At the HSE06 hybrid DFT level, Co2LuGe2 (I4/mmm) shows a density of states within about 0.2 eV of the Fermi level of 0.224 states/eV per atom. According to DFT-LDA, NiTi2 (I4/mmm) (lattice parameters set to Ti2Pd values) has a density of states within about 0.2 eV of the Fermi level of 0.833 states/eV per atom and a mean Fermi velocity of 3.142 10⁵ m/s. According to r2SCAN meta-GGA, Si4C3Ge (P-43m) (-3% biaxial strain parallel to (001)) (remark: doubtful: the k-mesh, or the interpolation on it, may be too coarse) has a density of states within about 0.2 eV of the Fermi level of 0.129 states/eV per atom. At the DFT (PBEsol) level, Sn3InRh2 (Fmm2) shows a density of states within about 0.2 eV of the Fermi level of 0.446 states/eV per atom. According to DFT-LDA, Cu3Au (Pmm2) has a density of states within about 0.2 eV of the Fermi level of 0.300 states/eV per atom and a mean Fermi velocity of 8.623 10⁵ m/s. At the r2SCAN meta-GGA level, SnHgCu2Se2Te2 (Fmm2) (uniaxially strained by +1% along [010]) shows a density of states within about 0.2 eV of the Fermi level of 0.087 states/eV per atom, an energy relative to the unstrained cell of 0.473 meV/atom and a uniaxial stress, positive in tension of 0.534 GPa. According to DFT-LDA, AuSbSn (P4/nmm) has a density of states within about 0.2 eV of the Fermi level of 0.484 states/eV per atom. At the vdW-DF-cx level, cadmium germanium diphosphide (P-4m2) (lattice parameters set to ZnGeP2 values) shows a density of states within about 0.2 eV of the Fermi level of 0.035 states/eV per atom. At the rSCAN level, MoB (I41/amd) shows a density of states within about 0.2 eV of the Fermi level of 0.314 states/eV per atom. At the AM05 level, CdZr4Sc (Cmmm) (remark: doubtful: the average over energy may be far from the value at the Fermi level itself, and can even change the other way) shows a density of states within about 0.2 eV of the Fermi level of 1.257 states/eV per atom. At the DFT (PBEsol) level, YZn2Al2 (I4/mmm) shows a density of states within about 0.2 eV of the Fermi level of 0.263 states/eV per atom, a shear modulus (Hill average) of 55.71 GPa, a Young's modulus (Hill average) of 138.4 GPa, an elastic constant C11 of 149.8 GPa, an elastic constant C12 of 46.74 GPa and an elastic constant C13 of 67.11 GPa. At the DFT (PBEsol) level, TiRh3 (Pm-3m) (+3% uniaxial strain along [111], other dimensions held) shows a density of states within about 0.2 eV of the Fermi level of 0.956 states/eV per atom, a mean Fermi velocity of 3.927 10⁵ m/s, an energy relative to the unstrained cell of 18.43 meV/atom and a uniaxial stress, positive in tension of 13.68 GPa. At the r2SCAN meta-GGA level, TaHfSi (Fmmm) shows a density of states within about 0.2 eV of the Fermi level of 0.520 states/eV per atom, a Drude plasma energy (mean over directions) of 4.043 eV, a resistivity times mean free path, ρλ (mean over directions) of 14.69 10⁻¹⁶ Ω m² and an energy relative to the P4/nmm structure of 0.54 meV/atom. At the HSE06 hybrid DFT level, Al3GaN2Sb2 (Cmm2) shows a density of states within about 0.2 eV of the Fermi level of 0.174 states/eV per atom. At the HSE06 hybrid DFT level, HfYAs (P4/nmm) shows a density of states within about 0.2 eV of the Fermi level of 0.608 states/eV per atom, a shear modulus (Hill average) of 60.51 GPa, a Young's modulus (Hill average) of 151.6 GPa, an elastic constant C11 of 156.4 GPa, an elastic constant C12 of 91.84 GPa and an elastic constant C13 of 56.28 GPa. According to HISS, ordered ZrAl0.5In0.5 (I4/mmm) (lattice parameters set to Zr2ZnIn values) has a density of states within about 0.2 eV of the Fermi level of 0.513 states/eV per atom and a mean Fermi velocity of 5.940 10⁵ m/s. According to r2SCAN meta-GGA, La4GeP (P4/mmm) has a density of states within about 0.2 eV of the Fermi level of 0.700 states/eV per atom, a Drude plasma energy (mean over directions) of 3.057 eV, a Drude plasma energy (in the basal plane) of 3.046 eV, a Drude plasma energy (along c) of 3.080 eV, a resistivity times mean free path, ρλ (mean over directions) of 21.45 10⁻¹⁶ Ω m² and a resistivity times mean free path, ρλ (in the basal plane) of 21.50 10⁻¹⁶ Ω m². At the DFT-LDA level, Pb2NiZnY (I-4m2) shows a density of states within about 0.2 eV of the Fermi level of 0.311 states/eV per atom. At the optB86b-vdW level, ZnGaHf (Imma) shows a density of states within about 0.2 eV of the Fermi level of 0.571 states/eV per atom. At the HISS level, TiZr2C (P-6m2) shows a density of states within about 0.2 eV of the Fermi level of 0.407 states/eV per atom. According to optPBE-vdW, Ga6La (P4/mmm) has a density of states within about 0.2 eV of the Fermi level of 0.246 states/eV per atom. According to HSE06 hybrid DFT, CrSi2-type tantalum digermanide (under an applied pressure of 10 GPa) has a density of states within about 0.2 eV of the Fermi level of 0.295 states/eV per atom. According to DFT (PBEsol), Al2SbAs (P4/mmm) (+1.2% uniaxial strain along [110]) has a density of states within about 0.2 eV of the Fermi level of 0.516 states/eV per atom, a mean Fermi velocity of 6.258 10⁵ m/s, an energy relative to the unstrained cell of 1.151 meV/atom and a uniaxial stress, positive in tension of 1.543 GPa. At the DFT (PBEsol) level, AgPdY2 (P4/mmm) (remark: doubtful) shows a density of states within about 0.2 eV of the Fermi level of 0.701 states/eV per atom.